We ran HSE06 (partly with r2SCAN force constants) + T-matrix and Boltzmann transport on P on Ga's site in ZnInGaO4 (space group R3m) (ordered model, charge +2, no free-carrier scattering, 1e20 defects/cm³) (remark: the same calculation in r2SCAN missed its lab check on dopants that give free carriers; the defect's scattering is probably a little low; the real, disordered material conducts heat much less well) and found that its mean defect-induced phonon scattering rate at 0.5 THz is 0.020 ns⁻¹.
When a substitutional Li impurity at the Si site (Li_Si) in 3C-silicon carbide (space group F-43m, No. 216) (charge -1, 2 unpaired electrons, no free-carrier scattering, 1e20 defects/cm³) is calculated with PBEsol (partly with r2SCAN force constants) + T-matrix and Boltzmann transport (remark: the same calculation in r2SCAN missed its lab check on dopants that give free carriers; the defect's scattering is probably a little low; leaves out scattering by the defect's spin or reorientation; rough, as its electronic state depends on the k-points; sensitive to a small gap between the defect's levels), the mean defect-induced phonon scattering rate at 2 THz is 0.61 ns⁻¹, the mean defect-induced phonon scattering rate at 3 THz is 3.3 ns⁻¹, the mean defect-induced phonon scattering rate at 4 THz is 12 ns⁻¹, the mean defect-induced phonon scattering rate at 6 THz is 74 ns⁻¹, the mean defect-induced phonon scattering rate at 8 THz is 130 ns⁻¹ and the mean defect-induced phonon scattering rate at 12 THz is 110 ns⁻¹.
When a substitutional P impurity at the Al site (P_Al) in aluminum antimonide (AlSb) (charge +1, 1 unpaired electron, no free-carrier scattering, 1e20 defects/cm³) is calculated with r2SCAN + T-matrix and Boltzmann transport (remark: this method missed its lab check on dopants that give free carriers; the defect's scattering is probably a little low; leaves out scattering by the defect's spin or reorientation), the mean defect-induced phonon scattering rate at 0.5 THz is 0.18 ns⁻¹, the mean defect-induced phonon scattering rate at 1 THz is 4.6 ns⁻¹, the mean defect-induced phonon scattering rate at 1.5 THz is 75 ns⁻¹, the mean defect-induced phonon scattering rate at 2 THz is 57 ns⁻¹ and the mean defect-induced phonon scattering rate at 3 THz is 35 ns⁻¹.
We ran r2SCAN + T-matrix and Boltzmann transport on interstitial C (C_i) in zinc oxide (ZnO) (charge +1, 1 unpaired electron, no free-carrier scattering, 1e20 defects/cm³) (remark: this method missed its lab check on dopants that give free carriers; the defect's scattering is probably a little low; leaves out scattering by the defect's spin or reorientation; rough, as an atom is too loosely held to be harmonic) and found that its mean defect-induced phonon scattering rate at 1.5 THz is 5.7 ns⁻¹, its mean defect-induced phonon scattering rate at 2 THz is 56 ns⁻¹, its mean defect-induced phonon scattering rate at 3 THz is 71 ns⁻¹ and its mean defect-induced phonon scattering rate at 4 THz is 64 ns⁻¹.
We ran HSE06 (partly with r2SCAN force constants) + T-matrix and Boltzmann transport on a substitutional Pd impurity at the Ga site (Pd_Ga) in β-gallium oxide (space group C2/m, No. 12) (octahedral Ga site, charge +1, no free-carrier scattering, 1e20 defects/cm³) (remark: the same calculation in r2SCAN missed its lab check on dopants that give free carriers; the defect's scattering is probably a little low; the longest shear waves are probably too slow) and found that its mean defect-induced phonon scattering rate at 1 THz is 0.13 ns⁻¹.
We ran PBEsol (partly with r2SCAN force constants) + T-matrix and Boltzmann transport on interstitial Fe (Fe_i) in rutile tin dioxide (charge +2, 4 unpaired electrons, no free-carrier scattering, 1e20 defects/cm³) (remark: the same calculation in r2SCAN missed its lab check on dopants that give free carriers; the defect's scattering is probably a little low; leaves out scattering by the defect's spin or reorientation) and found that its mean defect-induced phonon scattering rate at 1.5 THz is 4.1 ns⁻¹, its mean defect-induced phonon scattering rate at 2 THz is 21 ns⁻¹, its mean defect-induced phonon scattering rate at 3 THz is 100 ns⁻¹, its mean defect-induced phonon scattering rate at 4 THz is 120 ns⁻¹, its mean defect-induced phonon scattering rate at 6 THz is 120 ns⁻¹ and its mean defect-induced phonon scattering rate at 8 THz is 160 ns⁻¹.
We ran r2SCAN + T-matrix and Boltzmann transport on interstitial Mg (Mg_i) in gallium antimonide (GaSb) (charge +2, no free-carrier scattering, 1e20 defects/cm³) (remark: this method missed its lab check on dopants that give free carriers; the defect's scattering is probably a little low) and found that its mean defect-induced phonon scattering rate at 0.5 THz is 0.0098 ns⁻¹, its mean defect-induced phonon scattering rate at 1 THz is 0.30 ns⁻¹, its mean defect-induced phonon scattering rate at 1.5 THz is 10 ns⁻¹, its mean defect-induced phonon scattering rate at 2 THz is 35 ns⁻¹ and its mean defect-induced phonon scattering rate at 3 THz is 33 ns⁻¹.
We ran HSE06 (partly with r2SCAN force constants) + T-matrix and Boltzmann transport on substitutional W (W_C) in diamond (carbon) (charge -1, 1 unpaired electron, no free-carrier scattering, 1e20 defects/cm³) (remark: the same calculation in r2SCAN missed its lab check on dopants that give free carriers; leaves out scattering by the defect's spin or reorientation; rough, as its electronic state depends on the k-points; the force constants are rough) and found that its mean defect-induced phonon scattering rate at 4 THz is 750 ns⁻¹, its mean defect-induced phonon scattering rate at 6 THz is 78 ns⁻¹, its mean defect-induced phonon scattering rate at 8 THz is 46 ns⁻¹, its mean defect-induced phonon scattering rate at 12 THz is 88 ns⁻¹, its mean defect-induced phonon scattering rate at 16 THz is 200 ns⁻¹ and its mean defect-induced phonon scattering rate at 24 THz is 130 ns⁻¹.
When Si on N's site in wurtzite AlN (space group P63mc) (charge +1, 2 unpaired electrons, no free-carrier scattering, 1e20 defects/cm³) is calculated with r2SCAN + T-matrix and Boltzmann transport (remark: this method missed its lab check on dopants that give free carriers; the defect's scattering is probably a little low; leaves out scattering by the defect's spin or reorientation), the mean defect-induced phonon scattering rate at 2 THz is 8.6 ns⁻¹, the mean defect-induced phonon scattering rate at 3 THz is 110 ns⁻¹, the mean defect-induced phonon scattering rate at 4 THz is 460 ns⁻¹, the mean defect-induced phonon scattering rate at 6 THz is 190 ns⁻¹, the mean defect-induced phonon scattering rate at 8 THz is 180 ns⁻¹ and the mean defect-induced phonon scattering rate at 12 THz is 180 ns⁻¹.
When a substitutional Cu impurity at the Ga site (Cu_Ga) in gallium nitride (GaN) (neutral, 2 unpaired electrons, 1e20 defects/cm³) is calculated with PBEsol (partly with r2SCAN force constants) + T-matrix and Boltzmann transport (remark: the same calculation in r2SCAN missed its lab check; leaves out scattering by the defect's spin or reorientation; rough, as its electronic state depends on the k-points; sensitive to a small gap between the defect's levels), the mean defect-induced phonon scattering rate at 1 THz is 2.4 ns⁻¹, the mean defect-induced phonon scattering rate at 1.5 THz is 20 ns⁻¹, the mean defect-induced phonon scattering rate at 2 THz is 120 ns⁻¹, the mean defect-induced phonon scattering rate at 3 THz is 83 ns⁻¹, the mean defect-induced phonon scattering rate at 4 THz is 68 ns⁻¹ and the mean defect-induced phonon scattering rate at 6 THz is 39 ns⁻¹.
When Cr on Al's site in zinc-blende AlP (space group F-43m) (charge +1, 2 unpaired electrons, no free-carrier scattering, 1e20 defects/cm³) is calculated with PBEsol (partly with r2SCAN force constants) + T-matrix and Boltzmann transport (remark: the same calculation in r2SCAN missed its lab check on dopants that give free carriers; the defect's scattering is probably a little low; leaves out scattering by the defect's spin or reorientation), the mean defect-induced phonon scattering rate at 1 THz is 0.12 ns⁻¹, the mean defect-induced phonon scattering rate at 1.5 THz is 0.69 ns⁻¹, the mean defect-induced phonon scattering rate at 2 THz is 2.6 ns⁻¹, the mean defect-induced phonon scattering rate at 3 THz is 36 ns⁻¹, the mean defect-induced phonon scattering rate at 4 THz is 63 ns⁻¹ and the mean defect-induced phonon scattering rate at 6 THz is 56 ns⁻¹.
When interstitial C (C_i) in gallium phosphide (GaP) (charge +1, 1 unpaired electron, no free-carrier scattering, 1e20 defects/cm³) is calculated with r2SCAN + T-matrix and Boltzmann transport (remark: this method missed its lab check on dopants that give free carriers; the defect's scattering is probably a little low; leaves out scattering by the defect's spin or reorientation), the mean defect-induced phonon scattering rate at 0.5 THz is 0.042 ns⁻¹, the mean defect-induced phonon scattering rate at 1 THz is 0.83 ns⁻¹, the mean defect-induced phonon scattering rate at 1.5 THz is 6.7 ns⁻¹, the mean defect-induced phonon scattering rate at 2 THz is 48 ns⁻¹ and the mean defect-induced phonon scattering rate at 3 THz is 63 ns⁻¹.